DFT results

compound & symmetry & case & functional & remark & result \\
\hline
orthorhombic Hf$_{0.5}$Zr$_{0.5}$O$_{2}$(100)/amorphous SiO$_{2}$ stack & - & Si atom (bonded to 4 O at 1.56 to 1.66 Å; 3.5 Å from the defect's centre; 0.9 Å into the amorphous SiO2 from the interface) at an O vacancy with 2 Al in place of Hf and Zr beside it (charge +2; 1.2 Å into the orthorhombic Hf0.5Zr0.5O2 from the interface) in a stack & HSE06 ΔSCF & atoms' shifts narrowly missed their lab check; one small model of the interface; the alloy is an ordered stand-in; the frozen core made Si's shifts 12% too large in test molecules & Si 2p core-level shift relative to the same atom in the defect-free structure 0.65 eV \\
4H-SiC slab with SiO$_{2}$-covered polar surfaces & - & Si atom (bonded to 3 C at 2.13 to 2.18 Å and 3 Si at 2.49 to 2.56 Å; 1.2 Å from the defect's centre; 3.4 Å into the 4H-SiC from the interface at the Si face (0001) of 4H-SiC) at a C vacancy (charge -2; 3.8 Å into the 4H-SiC from the interface at the Si face (0001) of 4H-SiC) in a stack & HSE06 ΔSCF & atoms' shifts narrowly missed their lab check; one small model of the interface; the frozen core made Si's shifts 12% too large in test molecules & Si 2p binding energy minus its average over interior sites of the 4H-SiC without the defect -1.25 eV \\
SiO$_{2}$/Si(001) stack & - & Si atom (bonded to 3 Si at 2.34 to 2.39 Å and 1 P at 2.35 Å; bonded to the added P; 2.4 Å into the Si from the interface) at P on Si's site with added H (charge +2; 2.7 Å into the Si from the interface) in a stack & r2SCAN ΔSCF on HSE06 geometries & atoms' shifts narrowly missed their lab check; one small model of the interface; the frozen core made Si's shifts 12% too large in test molecules & Si 2p core-level shift relative to the same atom in the defect-free structure 1.15 eV \\
HfO$_{2}$/Si(001) stack & - & Si atom (bonded to 1 B at 2.08 Å and 3 Si at 2.32 to 2.37 Å; bonded to the added B; 1.9 Å into the Si from the interface) at a Si dangling bond (backed by two Si and one O) with B in place of the Si (charge 0; 0.9 Å into the Si from the interface) in a stack & r2SCAN ΔSCF on HSE06 geometries & atoms' shifts narrowly missed their lab check; one small model of the interface; the frozen core made Si's shifts 12% too large in test molecules & Si 2p binding energy minus its mean over interior atoms of the silicon without the defect -0.18 eV \\
HfO2/SiO2 on Si0.75Ge0.25(001) strained to Si & - & Si atom (bonded to 1 H at 1.48 Å, 2 Si at 2.32 to 2.33 Å and 1 Ge at 2.38 Å; bonded to the added H; 1.6 Å into the Si0.75Ge0.25 from the Si0.75Ge0.25/SiO2 interface at the channel's upper face) at a Si vacancy with added 2 H (charge -1; spin moment 1 μB; 2.5 Å into the Si0.75Ge0.25 from the Si0.75Ge0.25/SiO2 interface at the channel's upper face) in a stack & r2SCAN ΔSCF on HSE06 geometries & atoms' shifts narrowly missed their lab check; one small model of the interface; the alloy is an ordered stand-in; the mean of any spin-split line; the frozen core made Si's shifts 12% too large in test molecules & Si 2p core-level shift relative to the same atom in the defect-free structure -0.31 eV \\
(001) silicon with HfO$_{2}$ over an interlayer of SiO$_{2}$ & - & Si atom (bonded to 3 Si at 2.34 to 2.40 Å and 1 Al at 2.38 Å; bonded to the added Al; 1.7 Å into the Si from the Si/SiO2 interface at the channel's upper face) at a Si dangling bond (backed by two Si and one O) with Al in place of the Si (charge 0; 0.7 Å into the Si from the Si/SiO2 interface at the channel's upper face) in a stack & HSE06 ΔSCF & atoms' shifts narrowly missed their lab check; one small model of the interface; the frozen core made Si's shifts 12% too large in test molecules & Si 2p binding energy minus its mean over interior atoms of the silicon without the defect -0.39 eV \\
β-silicon nitride & P6$_{3}$/m & pair made of Hf replacing Si and a vacant N site, charge +3, on the N site with 3 Si at 1.73 Å, atom: Si with 3 N at 1.67 to 1.70 Å, 2.7 Å from the defect & PBEsol ΔSCF on r2SCAN geometries & such values missed their lab check; the frozen core may make Si's shifts 10 to 20% too large; less sure, as charge may have moved towards the hole & Si 2p binding energy shift with respect to the pristine bulk 2.09 eV \\
pseudomorphic Si0.5Ge0.5 on Si(001) & - & Si atom (bonded to 1 H at 1.64 Å, 3 Si at 2.33 to 2.34 Å and 1 Ge at 2.56 Å; bonded to the added H; 0.4 Å into the Si0.5Ge0.5 from the interface) at interstitial H (charge -1; 0.5 Å into the Si from the interface) in a stack & r2SCAN ΔSCF on HSE06 geometries & atoms' shifts narrowly missed their lab check; one small model of the interface; the frozen core made Si's shifts 12% too large in test molecules & Si 2p core-level shift relative to the same atom in the defect-free structure -0.44 eV \\
nitrided SiO$_{2}$ on Si-lattice-matched strained Si$_{0.75}$Ge$_{0.25}$(110) & - & Si atom (bonded to 2 Si at 2.34 to 2.38 Å and 1 Ge at 2.40 Å; 0.0 Å from the defect's centre; 0.3 Å into the Si0.75Ge0.25 from the interface) at a Si dangling bond (backed by two Si and one Ge) (charge -1; 0.3 Å into the Si0.75Ge0.25 from the interface) in a stack & HSE06 ΔSCF & atoms' shifts narrowly missed their lab check; one small model of the interface; the frozen core made Si's shifts 12% too large in test molecules & E$_{B}$(Si 2p) − ⟨E$_{B}$⟩(Si 2p inside defect-free Si$_{0.75}$Ge$_{0.25}$) -1.50 eV \\
Si$_{4}$O$_{5}$N$_{2}$/Si(001) stack & - & Si atom (bonded to 1 F at 1.58 Å, 2 O at 1.64 to 1.66 Å and 1 N at 1.76 Å; bonded to the added F; 2.5 Å into the amorphous Si4O5N2 from the interface) at an O vacancy with added 2 F (charge 0; 1.5 Å into the amorphous Si4O5N2 from the interface) in a stack & r2SCAN ΔSCF on HSE06 geometries & atoms' shifts narrowly missed their lab check; one small model of the interface; the frozen core made Si's shifts 12% too large in test molecules & Si 2p core-level shift relative to the same atom in the defect-free structure 0.39 eV \\
4H-silicon carbide & - & pair made of Cl replacing C and antisite Si on the C sublattice, 4H polytype, charge +3, on the C site with 4 Si at 1.89 Å, atom: Si with 4 Si at 2.12 to 2.17 Å, part of the defect & HSE06 ΔSCF on r2SCAN geometries & such values missed their lab check; the frozen core may make Si's shifts 10 to 20% too large & ΔE$_{B}$(Si 2p) relative to the perfect-crystal Si site average -1.75 eV \\
SiO2 on GaN(1-100) & - & Si atom (bonded to 3 O at 1.58 to 1.71 Å and 1 N at 1.82 Å; 2.7 Å from the defect's centre; 0.9 Å into the amorphous SiO2 from the interface) at an O vacancy (charge +2; 1.4 Å into the amorphous SiO2 from the interface) in a stack & HSE06 ΔSCF & atoms' shifts narrowly missed their lab check; one small model of the interface; the frozen core made Si's shifts 12% too large in test molecules & Si 2p core-level shift relative to the same atom in the defect-free structure 1.28 eV \\